clean Co(0001), surface Co atom (bonded to 9 Co, and to Si of the adsorbate; 0.1 Å below the adsorbate-free surface's top heavy atom) beside reacted Si2Cl6 (split into Cl3Si2 (on Co) and 3 × Cl (on Co)), adsorbed at an areal density of 1.19/nm² / RPBE ΔSCF on r2SCAN+rVV10 geometries (remark: its lab check passed, but had no case like this; its calibration, in a metal, may not carry over; other products may be lower; about the mean of a spin-split line) / BE(Co 2p3/2) relative to the Fermi edge with single-line experimental calibration 778.25 eV
aqueous conversion of [Ag(NO3)(H2O)3] (distorted tetrahedral, singlet, ligand bound by 1 O) to [Ag(NO3)(H2O)2] (seesaw, singlet, ligand bound by 2 O), balanced by liquid water; ligand, in any protonation state: nitrate / LC-ωPBE-D3(BJ)/SMD//B3LYP-D4 with no outer waters (remark: not checked against measurements) / standard-state Gibbs free energy change (25 °C) -12.0 kJ mol⁻¹